First-principles data

Compound	Space group	Method	Result
KZn2(BO3)Br2	R32	r2SCAN meta-GGA	electron effective mass 0.45 electron masses
EuIrSi3	I4mm	r2SCAN meta-GGA	electrons per atom (filled shells, Eu 5d) 2.0; band centre from the Fermi level (filled shells, Eu 5d) -3.69 eV; electrons per atom (filled shells, Eu 4f) 6.7; band centre from the Fermi level (filled shells, Eu 4f) -0.40 eV; electrons per atom (filled shells, Ir 5d) 8.1; band centre from the Fermi level (filled shells, Ir 5d) -3.65 eV
Ba2Cu3AmO6	P4/mmm, no. 123	r2SCAN meta-GGA	states at Fermi level with spin-orbit coupling 0.24 per eV per atom
Y6PoO12	R-3, no. 148	r2SCAN shifted to the HSE06 gap	refractive index at long wavelengths 2.00; electronic permittivity 3.98; refractive index at 589 nm 2.06; birefringence at long wavelengths 0.033; birefringence at 589 nm 0.026; Abbe number 18